Calculated properties

According to r²SCAN, famatinite (Cu₃SbS₄) has an average linear thermal expansion coefficient at 100 K of 5.4 ppm/K, an average linear thermal expansion coefficient at 200 K of 10.2 ppm/K, an average linear thermal expansion coefficient at room temperature of 11.7 ppm/K, an average linear thermal expansion coefficient at 400 K of 12.4 ppm/K, an average linear thermal expansion coefficient at 500 K of 12.7 ppm/K and an average linear thermal expansion coefficient at 700 K of 13.2 ppm/K.
According to r²SCAN, Ti2Bi (I4/mmm) has an average linear thermal expansion coefficient at 100 K of 5.3 ppm/K, an average linear thermal expansion coefficient at 200 K of 7.3 ppm/K, an average linear thermal expansion coefficient at room temperature of 7.7 ppm/K, an average linear thermal expansion coefficient at 400 K of 7.8 ppm/K, an average linear thermal expansion coefficient at 500 K of 7.8 ppm/K and an average linear thermal expansion coefficient at 700 K of 7.7 ppm/K.
At the r²SCAN level, spinel cadmium indium sulfide shows an average linear thermal expansion coefficient at 100 K of 4.5 ppm/K, an average linear thermal expansion coefficient at 200 K of 7.6 ppm/K, an average linear thermal expansion coefficient at room temperature of 8.5 ppm/K, an average linear thermal expansion coefficient at 400 K of 8.9 ppm/K, an average linear thermal expansion coefficient at 500 K of 9.1 ppm/K and an average linear thermal expansion coefficient at 700 K of 9.3 ppm/K. As measured, it has a linear thermal expansion coefficient of 8.4 10⁻⁶/K (spinel, 298 K).
At the r²SCAN level, vasilite (Pd₁₆S₇) shows an average linear thermal expansion coefficient at 100 K of 8.6 ppm/K, an average linear thermal expansion coefficient at 200 K of 11.5 ppm/K, an average linear thermal expansion coefficient at room temperature of 12.3 ppm/K, an average linear thermal expansion coefficient at 400 K of 12.7 ppm/K, an average linear thermal expansion coefficient at 500 K of 12.9 ppm/K and an average linear thermal expansion coefficient at 700 K of 13.1 ppm/K.
According to r²SCAN, L10 MnIr (P4/mmm) has an average linear thermal expansion coefficient at 100 K of 5.8 ppm/K, an average linear thermal expansion coefficient at 200 K of 8.4 ppm/K, an average linear thermal expansion coefficient at room temperature of 9.1 ppm/K, an average linear thermal expansion coefficient at 400 K of 9.4 ppm/K, an average linear thermal expansion coefficient at 500 K of 9.6 ppm/K and an average linear thermal expansion coefficient at 700 K of 9.9 ppm/K.
At the r²SCAN level, ordered Mg₀.₅Zn₀.₅O (Pmc2₁, #26) shows an average linear thermal expansion coefficient at 100 K of 0.0 ppm/K, an average linear thermal expansion coefficient at 200 K of 2.7 ppm/K, an average linear thermal expansion coefficient at room temperature of 4.7 ppm/K, an average linear thermal expansion coefficient at 400 K of 5.7 ppm/K, an average linear thermal expansion coefficient at 500 K of 6.3 ppm/K and an average linear thermal expansion coefficient at 700 K of 6.8 ppm/K.
At the r²SCAN level, B20 chromium monosilicide shows an average linear thermal expansion coefficient at 100 K of 3.6 ppm/K, an average linear thermal expansion coefficient at 200 K of 7.9 ppm/K, an average linear thermal expansion coefficient at room temperature of 9.4 ppm/K, an average linear thermal expansion coefficient at 400 K of 10.0 ppm/K, an average linear thermal expansion coefficient at 500 K of 10.3 ppm/K and an average linear thermal expansion coefficient at 700 K of 10.5 ppm/K. When CrSi (P213) is measured, the linear thermal expansion coefficient is 11.3 10⁻⁶/K (293 to 1043 K).
At the r²SCAN level, D022 TiAl3 (I4/mmm) shows an average linear thermal expansion coefficient at 1000 K of 11.8 ppm/K and an average linear thermal expansion coefficient at 1300 K of 12.0 ppm/K.
At the r²SCAN level, rocksalt zirconium nitride shows an average linear thermal expansion coefficient at 1000 K of 8.3 ppm/K and an average linear thermal expansion coefficient at 1300 K of 8.4 ppm/K.
According to r²SCAN, Pd5AgP (P4/mmm) has an average linear thermal expansion coefficient at 100 K of 9.5 ppm/K, an average linear thermal expansion coefficient at 200 K of 12.4 ppm/K, an average linear thermal expansion coefficient at room temperature of 13.2 ppm/K, an average linear thermal expansion coefficient at 400 K of 13.5 ppm/K, an average linear thermal expansion coefficient at 500 K of 13.7 ppm/K and an average linear thermal expansion coefficient at 700 K of 13.8 ppm/K.
At the r²SCAN level, Ru₃IrO₈ (Immm, #71) shows an average linear thermal expansion coefficient at 100 K of 1.0 ppm/K, an average linear thermal expansion coefficient at 200 K of 3.0 ppm/K, an average linear thermal expansion coefficient at room temperature of 4.5 ppm/K, an average linear thermal expansion coefficient at 400 K of 5.3 ppm/K, an average linear thermal expansion coefficient at 500 K of 5.8 ppm/K and an average linear thermal expansion coefficient at 700 K of 6.3 ppm/K.
According to r²SCAN, niobium monoxide (Pm3̄m, #221) has an average linear thermal expansion coefficient at 1000 K of 7.0 ppm/K and an average linear thermal expansion coefficient at 1300 K of 7.1 ppm/K.
According to r²SCAN, Fe₃Ge (Pm3̄m, #221) has an average linear thermal expansion coefficient at 100 K of 6.8 ppm/K, an average linear thermal expansion coefficient at 200 K of 10.6 ppm/K, an average linear thermal expansion coefficient at room temperature of 11.7 ppm/K, an average linear thermal expansion coefficient at 400 K of 12.1 ppm/K, an average linear thermal expansion coefficient at 500 K of 12.3 ppm/K and an average linear thermal expansion coefficient at 700 K of 12.4 ppm/K.
According to r²SCAN+U, ZnMnGeO₄ (Pnma, #62) has an average linear thermal expansion coefficient at 1000 K of 12.0 ppm/K.
At the r²SCAN+U level, jimboite (manganese orthoborate) shows an average linear thermal expansion coefficient at 1000 K of 10.7 ppm/K and an average linear thermal expansion coefficient at 1300 K of 10.9 ppm/K.
At the r²SCAN level, tri-alpha-PbO2-type zinc tantalate shows an average linear thermal expansion coefficient at 1000 K of 7.6 ppm/K and an average linear thermal expansion coefficient at 1300 K of 7.7 ppm/K.
At the r²SCAN level, HfTi7N8 (Fm-3m) shows an average linear thermal expansion coefficient at 100 K of 3.1 ppm/K, an average linear thermal expansion coefficient at 200 K of 6.2 ppm/K, an average linear thermal expansion coefficient at room temperature of 7.8 ppm/K, an average linear thermal expansion coefficient at 400 K of 8.7 ppm/K, an average linear thermal expansion coefficient at 500 K of 9.1 ppm/K and an average linear thermal expansion coefficient at 700 K of 9.6 ppm/K.
At the r²SCAN+rVV10 level, ordered Cd₀.₂₅Zn₀.₇₅Te (P4̄3m, #215) shows an average linear thermal expansion coefficient at 1000 K of 8.2 ppm/K and an average linear thermal expansion coefficient at 1300 K of 8.3 ppm/K.
According to r²SCAN, alpha-TeO2 (P41212) has an average linear thermal expansion coefficient at 100 K of 9.9 ppm/K, an average linear thermal expansion coefficient at 200 K of 14.1 ppm/K, an average linear thermal expansion coefficient at room temperature of 15.4 ppm/K, an average linear thermal expansion coefficient at 400 K of 15.9 ppm/K, an average linear thermal expansion coefficient at 500 K of 16.2 ppm/K and an average linear thermal expansion coefficient at 700 K of 16.4 ppm/K. In the lab, it shows a linear thermal expansion coefficient of 4.9 10⁻⁶/K (tetragonal, single crystal, along c).
According to r²SCAN, Ni₃Sn₄ (C2/m, #12) has an average linear thermal expansion coefficient at 1000 K of 14.6 ppm/K.
According to r²SCAN, cubic nickel diphosphide (Pa3̄, #205) has an average linear thermal expansion coefficient at 1000 K of 8.8 ppm/K and an average linear thermal expansion coefficient at 1300 K of 9.0 ppm/K.
According to r²SCAN, Ti₂AlN MAX phase has an average linear thermal expansion coefficient at 1000 K of 9.2 ppm/K and an average linear thermal expansion coefficient at 1300 K of 9.3 ppm/K.
At the r²SCAN level, zinc gallate spinel shows an average linear thermal expansion coefficient at 100 K of 1.9 ppm/K, an average linear thermal expansion coefficient at 200 K of 5.0 ppm/K, an average linear thermal expansion coefficient at room temperature of 6.7 ppm/K, an average linear thermal expansion coefficient at 400 K of 7.6 ppm/K, an average linear thermal expansion coefficient at 500 K of 8.1 ppm/K and an average linear thermal expansion coefficient at 700 K of 8.5 ppm/K.
According to r²SCAN, ZrCoSi (Pnma) has an average linear thermal expansion coefficient at 1000 K of 8.3 ppm/K and an average linear thermal expansion coefficient at 1300 K of 8.2 ppm/K.